Calculated properties

r²SCAN+rVV10 gives sodium triborate (P21) (no spin) a compression modulus of 81 GPa.

r²SCAN+rVV10 gives Ag2BaO4 (Cmmm) a compression modulus of 67 GPa.